Simulation summary

Calculations on a two-dimensional crystal of SnNb3Se5S3 with WC (remark: doubtful: it includes the strain energy of another functional's geometry) yield an E_mix (reference: Nb3SnS8 and Nb3SnSe8 sheets of the same type) of 7.029 meV per atom.